Simulation summary

[GGA-PBEsol] FePtPd2Ni4 [Pmm2]: lattice parameter a = 3.693 angstrom, b lattice parameter = 3.711 angstrom, c = 7.160 angstrom, theoretical density = 11.82 g/cm³, mean NN distance = 2.503 angstrom, shortest Pt–neighbor distance in the first coordination shell = 2.607 angstrom
[GGA-PBEsol] In2CoNiBi2 [R3m], +1.5% uniaxial strain along [0001]: volume = 21 Å3/atom